When TaCu6Ga4Al2 [#71] is calculated with r²SCAN, the mass per unit volume is 8.46 g cm⁻³, the decomposition energy (negative if stable) is 57 meV atom⁻¹, the cohesive energy per atom is 3.98 eV atom⁻¹ and the DOS at the Fermi level is 0.20 per eV per atom.

When Rb2BrClF8 (100) [#71] is calculated with r²SCAN, the surface energy γ is 0.11 J/m^2.

We ran r²SCAN on InAlO3 [#15] and found that its bulk modulus is 168 GPa.

When In4GeTe4 [P-3m1] is calculated with r²SCAN+rVV10, the net spin moment is 0.00 μB per atom.